Simulation summary

2H-WSe2 (P63/mmc) with S on 1% of the Se sites (3.2×10²⁰ cm⁻³), bulk layered crystal, periodic array of neutral dopants, at the undoped r2SCAN+rVV10 lattice, site symmetry 3m | r2SCAN+rVV10 (remark: not checked against measurements) | ⟨dNN⟩ around S 2.411 Å | deviation of the sulfur position from the ideal site 0.17 Å | mean nearest-neighbour distance at the substitution site in the pristine host 2.533 Å
sulfur-doped 2H-MoTe2 (P63/mmc) at a doping concentration of 1.6×10²¹ cm⁻³ (6.25% of Te sites), bulk, neutral dopants in a periodic supercell, pristine r2SCAN+rVV10 lattice constants, 3m site symmetry | r2SCAN+rVV10 (remark: not checked against measurements) | ⟨dNN⟩ around S 2.431 Å | deviation of the sulfur position from the ideal site 0.34 Å | mean nearest-neighbour distance at the substitution site in the pristine host 2.722 Å